Calculated properties

monoclinic ZnCu2SiS2Se2 in C2, #5 was studied in PBEsol, where its a-axis lattice constant equals 11.89 Å, its b-axis length equals 5.339 Å and its c-axis lattice parameter equals 5.351 Å.
Sr replacing Rb in triclinic rubidium copper zirconium sulfide (Rb2Cu2ZrS4) in P-1, #2 (1 in 6) was studied in r2SCAN, where its a-axis lattice constant equals 3.814 Å, its b-axis length equals 7.298 Å, its c-axis lattice parameter equals 7.581 Å, its ⟨d⟩ from the doped site to its 13 NNs equals 3.415 Å and its relative change in mean atomic volume equals -2.427 %.
Within PBEsol, La2YNi in Pnma is found to have an a-axis lattice constant of 6.932 Å, a b-axis length of 10.03 Å, a c-axis lattice parameter of 6.288 Å, a theoretical density of 6.463 g/cm3, an average nearest-neighbor distance of 2.804 Å and a minimum interatomic distance of 2.804 Å.
Within r²SCAN+D3(BJ), triclinic tantalum tin selenide (Ta2Sn3Se10) in P-1, #2 is found to have an a-axis lattice constant of 3.685 Å, a b-axis length of 7.236 Å and a c-axis lattice parameter of 14.41 Å.
Ti replacing Ca in rhombohedral calcium tin oxide (CaSnO3) in R-3, #148 (1 in 8) was studied in r2SCAN, where its a-axis lattice constant equals 5.490 Å, its c-axis lattice parameter equals 15.17 Å, its ⟨d⟩ from the doped site to its 6 NNs equals 2.247 Å and its relative change in mean atomic volume equals -1.293 %.
Zn substituting for Cu in spinel GeCu2O4 in I41/amd (1 in 8) was studied in HSE06 (remark: not the ground state), where its a-axis lattice constant equals 5.599 Å, its c-axis lattice parameter equals 9.574 Å, its ⟨d⟩ from the doped site to its 4 NNs equals 2.003 Å and its relative change in mean atomic volume equals -1.858 %.
H replacing O (site 2 of 4) in triclinic CuSeO4 in P-1, #2 (1 in 24) was studied in r2SCAN, where its a-axis lattice constant equals 4.819 Å, its b-axis length equals 5.123 Å, its c-axis lattice parameter equals 7.448 Å and its relative change in mean atomic volume equals 0.102 %.
Pb substituting for Sn in SrSnF6 in Fm-3m (1 in 4) was studied in r2SCAN, where its a-axis lattice constant equals 8.808 Å, its ⟨d⟩ from the doped site to its 6 NNs equals 2.054 Å and its relative change in mean atomic volume equals 1.800 %.